First-principles data

At the rev-vdW-DF2 level, Zr2HfS5Se [P3m1] shows a formation energy per atom of -1.71 eV/atom. At the HSE06 level, MnAu5 [P-62m] (remark: without LO-TO splitting) shows a highest phonon wavenumber at q = 0 (without LO–TO splitting) of 162 cm⁻¹. According to LDA, Zn2Pd2SrBa [P-3m1] has a formation energy per atom of -0.51 eV/atom. At the LDA level, Ba3SeTe2 [Immm] shows a formation energy per atom of -1.89 eV/atom.